{"compound": "H-passivated Si0.5Ge0.5(100)-2×1 (one H on every dimer atom) after an uptake of 3.3 HCl/nm²", "system": "recoil ejection of H from the surface, kick along the outward normal to the H atom, which has 1 H-Ge bond to the surface and lies 2.10 Å below the highest atom, 1.22 nm² cell at 0 K, one trajectory after a recoil of 3.337 eV", "method": "r2SCAN molecular dynamics", "atomic-sphere-projected spin magnetic moment of the hydrogen at 2.26 fs into the trajectory [μ_B]": 0.00, "atomic-sphere-projected spin magnetic moment of the hydrogen at 5.26 fs into the trajectory [μ_B]": 0.00, "atomic-sphere-projected spin magnetic moment of the hydrogen at 9.77 fs into the trajectory [μ_B]": 0.33, "atomic-sphere-projected spin magnetic moment of the hydrogen at 16.15 fs into the trajectory [μ_B]": 0.36, "atomic-sphere-projected spin magnetic moment of the hydrogen at 24.37 fs into the trajectory [μ_B]": 0.38}